formula; symmetry; functional; result
Nb3C3Sb; Pmmm; r²SCAN; "density 6.60 g/cm³; energy above competing phases 521 meV/atom; cohesive energy 6.41 eV/atom; states at Fermi level 0.44 per eV per atom"
ZnBeTe2; P4/nmm; r2SCAN+rVV10; "density 5.61 g/cm³; energy above competing phases 234 meV/atom; cohesive energy 2.91 eV/atom; states at Fermi level 0.20 per eV per atom"
Ba2CaY2C3; P21/m; r²SCAN; "density 3.58 g/cm³; energy above competing phases 56 meV/atom; cohesive energy 4.90 eV/atom; states at Fermi level 0.46 per eV per atom"
Y2NbO5; P-1; r²SCAN; "density 5.49 g/cm³; energy above competing phases 14 meV/atom; cohesive energy 7.13 eV/atom"
W4CrCo6Si; R-3m; r²SCAN; "density 13.60 g/cm³; energy above competing phases 87 meV/atom; cohesive energy 5.72 eV/atom; states at Fermi level 0.64 per eV per atom"
Ta2MoO7; P21/c; r²SCAN; "density 8.09 g/cm³; energy above competing phases 6 meV/atom; cohesive energy 6.93 eV/atom; states at Fermi level 0.06 per eV per atom"
SrBiMnFeO6; R3; r2SCAN+U; "density 7.15 g/cm³; energy above competing phases 8 meV/atom"
xenon(II) bromide (XeBr2); P4/m; r2SCAN+rVV10; "density 3.82 g/cm³; cohesive energy 1.03 eV/atom"